[GGA-PBE] La2Au4AgPb in R-3m, -3% biaxial strain in the (10-10) plane: cell parameter a = 5.312 Å, lattice parameter c = 24.48 Å, density ρ = 12.03 g/cc, ⟨dNN⟩ = 2.990 Å, shortest Ag–X distance (X in the first shell) = 2.931 Å, largest Ag–ligand distance in the first coordination shell = 3.545 Å
[MACE-MPA-0 (machine-learned potential)] Zr2PtNiSi2 in P21/m: bulk modulus K = 169 GPa
[PET-OMat-S (machine-learned potential)] Fe₂Co₃Pt₃ in P4̄m2, tetragonal: bulk modulus K = 97 GPa
[r²SCAN+rVV10] ordered MoS₀.₅Se₀.₅Te in P3m1, trigonal: cell parameter a = 3.384 Å, lattice parameter c = 13.49 Å, density ρ = 6.928 g/cc, ⟨dNN⟩ = 2.591 Å, shortest Se–X distance (X in the first shell) = 2.557 Å, largest Se–ligand distance in the first coordination shell = 2.557 Å
[GGA-PBEsol] RbBiS₂ in R3̄m, rhombohedral (remark: doubtful): hole effective mass mh* harmonically averaged over directions = 0.903 m0
[LDA] MnAu in Pm3̄m, cubic (remark: not the ground state): near-Fermi-level density of states (DOS, window half-width ≈ 0.2 eV) = 0.810 states/eV per atom, mean Fermi speed = 4.780 10⁵ m/s, spin polarisation in the vicinity of the Fermi level = -57.55 %, max. atomic spin moment ms = 3.579 μB [measured: MnAu (phase not stated): ordered moment 4.6 μB (for Mn, neutron diffraction)]
[GGA-PBE] LaBaAlTiO₆ in F4̄3m, cubic, using the LaPbAlTiO₆ cell parameters (remark: doubtful): effective mass of electrons = 1.63 m0
[r²SCAN] Sc₅In₂N₇ in I4/mmm, tetragonal, -0.75% uniaxial strain parallel to [001]: calculated band-gap energy = 0.65 eV
[MS2] HfZrTiN₃ in P3m1, trigonal (remark: doubtful: it includes the strain energy of another functional's geometry): ΔHf = -1.83 eV per atom
[PBE+D3(BJ)] Sn3S2Se4 in C2/m: ΔHf = -0.43 eV per atom
[GGA-PBEsol] HfTaO₄ in P4/mmm, tetragonal: near-Fermi-level density of states (DOS, window half-width ≈ 0.2 eV) = 0.717 states/eV per atom
[PW91] ordered Ni₂In₁.₅Al₁.₅ in P2/m, monoclinic, -1.2% uniaxial strain parallel to [100]: near-Fermi-level density of states (DOS, window half-width ≈ 0.2 eV) = 0.316 states/eV per atom
[PET-OMAD-S (machine-learned potential)] NaNbS₂ in P6₃/mmc, hexagonal, +3% biaxial strain parallel to (101̄0), zero out-of-plane strain: strain energy = 16.19 meV per atom, mean in-plane stress (negative in compression) = 4.591 GPa
[GGA-PBE] stannous chloride, isolated sheet, using the PbCl₂ cell parameters: IP = 6.77 eV
[GGA-PBE] NaLaSn₂O₆ in Fm3̄m, cubic: ΔHf = -2.00 eV per atom
[GGA-PBE] Fe₂GaN₃ in Imm2, orthorhombic, -1.2% equibiaxial strain in (100): V/N = 10.2 Å³ per atom
[GGA-PBEsol] Mg₂Pb₃S₄Se in Imm2, orthorhombic, [001]–[100] shear strain: +2.25%: calculated band-gap energy = 0.71 eV
[GGA-PBEsol] lonsdaleite germanium: lowest optical phonon frequency at Γ (imaginary shown as negative) = 48.74 cm^-1
[LDA] YAl3N4 in Pm-3m: bulk modulus K = 223 GPa
[GGA-PBEsol] ordered CdSn₂S₁.₅Se₁.₅ in P2/m, monoclinic: mean distance d_avg of the 6 nearest atoms from the Cd site = 2.803 Å
[GGA-PBEsol] scandium tantalate in P4̄m2, tetragonal: density ρ = 7.725 g/cc, ⟨dNN⟩ = 2.010 Å, cell parameter a = 3.480 Å, lattice parameter c = 5.145 Å, mean distance d_avg of the 4 nearest atoms from the Sc site = 2.047 Å
[r²SCAN] TiNbCN in P4/mmm, tetragonal: near-Fermi-level density of states (DOS, window half-width ≈ 0.2 eV) = 0.361 states/eV per atom, mean Fermi speed = 7.683 10⁵ m/s
[GGA-PBEsol] Ga5SbSe9, sheet: ΔHf = -0.43 eV per atom
[GGA-PBEsol] SnSi4C2Ge3 in Cm, -2% uniaxial strain along [001]: cell parameter a = 12.09 Å, lattice constant b = 3.669 Å, lattice parameter c = 8.696 Å, density ρ = 4.623 g/cc, ⟨dNN⟩ = 2.055 Å, shortest Si–X distance (X in the first shell) = 1.864 Å
[GGA-PBE] ordered Sc₀.₂₅In₀.₃₇₅Al₀.₃₇₅N in Cmm2, orthorhombic, [100]–[001] shear strain: +1.5%: ⟨dNN⟩ = 2.016 Å, shortest In–X distance (X in the first shell) = 2.161 Å, largest In–ligand distance in the first coordination shell = 2.189 Å
[GGA-PBEsol] IrNiCuAl in P4mm: near-Fermi-level density of states (DOS, window half-width ≈ 0.2 eV) = 0.666 states/eV per atom, mean Fermi speed = 3.180 10⁵ m/s
[GGA-PBE] ordered Ge₀.₂₅Si₀.₇₅ in C2, monoclinic, -4.5% equibiaxial strain in (001): V/N = 21.1 Å³ per atom
[GGA-PBEsol] 2H-aluminum phosphide: density ρ = 2.355 g/cc, ⟨dNN⟩ = 2.365 Å, cell parameter a = 3.859 Å, lattice parameter c = 6.337 Å, mean distance d_avg of the 4 nearest atoms from the P site = 2.367 Å [measured: AlP (cubic, F-43m): density 2.4 g/cm³ (300 K)]
[HSE] wurtzite GaN in P63mc: calculated smallest direct gap = 2.764 eV [measured: band gap 3.44 eV (wurtzite, 300 K)]
[PBE+D3(BJ)] Au2ClI in P4mm (remark: without LO-TO splitting): highest Γ-point phonon frequency = 180 cm^-1
[WC] W in Im-3m: bulk modulus K = 322 GPa [measured: bulk modulus 300 GPa (single crystal, from elastic constants)]
[GGA-PBE] MgSn4S3Se2 in Cm: density ρ = 4.948 g/cc, ⟨dNN⟩ = 2.742 Å, cell parameter a = 13.74 Å, lattice constant b = 4.116 Å, lattice parameter c = 10.30 Å, β angle of the conventional unit cell = 119.8 degrees